Task: estimate the PBEsol result for a neutral Pd monovacancy (site 2 of 5) in VCrPd14 (P4/mmm) (32-site supercell, all Δμ = 0 relative to the elemental phases) (remark: doubtful).
Answer: E_form 1.47 eV

Task: estimate the r²SCAN+SOC result for substitutional Pb on the Sn site in ZrCuSn (P-6m2) (on 1 of 12 sublattice sites).
Answer: substitution energy 0.77 eV

Q: What does HSE06 give for a (11-20)-oriented surface of CuSnSb (P3m1) (d_slab = 8.1 Å)?
A: The WF is 4.41 eV.

Q: What does LDA give for a (0 1 0)-oriented surface of Ag2Al (P21/m) (d_slab = 8.9 Å) (remark: doubtful: it includes the strain energy of another functional's geometry)?
A: The γ_surf is 1.26 J/m^2.

Q: What does BEEF-vdW give for a (10-10)-oriented surface of TiNiSi (P-62m) (d_slab = 20.9 Å)?
A: The WF is 3.83 eV.

Q: What does HSE06 give for a (11-20)-oriented surface of K3Na3Bi2 (P3m1) (d_slab = 8.4 Å)?
A: The calculated lowest direct bandgap is 0.295 eV.

Q: What does SCAN+rVV10 give for a (101)-cut slab of NbPd (parent-cubic {111} orientation, with a thickness of about 9 Å)?
A: The WF is 4.77 eV.

Q: What does r2SCAN give for substitutional Ti on the Al site (site 1 of 2) in Ba2AlTaO6 (R-3m) (on 1 of 4 sublattice sites)?
A: The total magnetization of the cell is 1 μ_B and the largest atomic spin magnetic moment is 0.577 μ_B.

Task: estimate the r2SCAN result for substitutional P on the As site in CaNi2SiAs (I4mm) (on 1 of 5 sublattice sites).
Answer: DOS near E_F (about ±0.4 eV) 0.586 states/eV per atom

Q: What does r2SCAN give for Cd5Pb3Sn2Se4Te6 (C2) (remark: doubtful: the cell and its end members may not have kept one structure)?
A: The mixing enthalpy with respect to Imm2 Pb4SnSe2Te3 and Imm2 Cd4SnSe2Te3 is 20.48 meV atom⁻¹.

Task: estimate the MACE-MPA-0 (machine-learned potential) result for substitutional P on the O site in Ca3SiO (Imma) (on 1 of 6 sublattice sites).
Answer: substitution energy 5.48 eV

Q: What does r²SCAN+SOC give for a (11-20)-oriented surface of LaGa2Si2 (P-3m1) (d_slab = 12.8 Å)?
A: The calculated energy band gap is 0.00 eV.